DFT results

MoTeO$_6$ (Pmn2$_1$) by rev-vdW-DF2 => E$_f$ -1.36 eV atom⁻¹
Ga4TeSe3 (P-3m1), P-3m1 order with 0% unlike pairs by PET-OMAD-S+D3(BJ) (machine-learned potential) => E$_f$ -0.43 eV atom⁻¹
ordered Hf$_{0.25}$Ti$_{0.75}$Si (Pm) by LAK (remark: doubtful: it includes the strain energy of another functional's geometry) => E$_f$ -0.71 eV atom⁻¹
Al2PAs (Pm) by revPBE (remark: doubtful: it includes the strain energy of another functional's geometry) => E$_f$ -0.55 eV atom⁻¹
ordered CdS$_{0.5}$Se$_{0.5}$ (P4/mmm), started as P4/mmm by PBEsol => E$_f$ -0.49 eV atom⁻¹
InY$_2$ScO$_6$ (R3) by MACE-MPA-0 (machine-learned potential) => E$_f$ -3.18 eV atom⁻¹
Al$_9$NbTa$_2$ (Fmmm) by LAK (remark: doubtful: it includes the strain energy of another functional's geometry) => E$_f$ -0.42 eV atom⁻¹
VTa$_3$S$_{10}$ (P4mm) by PET-OMat-S (machine-learned potential) => E$_f$ -0.44 eV atom⁻¹